crystal; case; functional; remark; log10 of the uptake rate on Cu(111) over that on SiO2 (150 °C); log10 of the uptake rate on Cu(111) over that on SiO2 (250 °C); log10 of the uptake rate on Cu(111) over that on SiO2 (350 °C)
bare Cu(111) vs. a-SiO2 (4.1 OH/nm²); "initial uptake of (cyclopentadienyl)tris(dimethylamido)hafnium after the inhibitor aniline (100 Pa; a layer with a one-molecule gap in each cell wherever it stays), precursor pressure of 10 Pa"; transition-state theory on optB88-vdW//r2SCAN+rVV10 (no better than guessing on published processes); "r2SCAN+rVV10 missed its lab check on sticking probabilities; first steps on ideal surfaces, not a film's selectivity; one patch of a glass that a learned potential made; the slab has a lower form; this approach missed its lab check on selectivity; uptake on Cu(111) is rough"; -0.1; -0.8; -1.6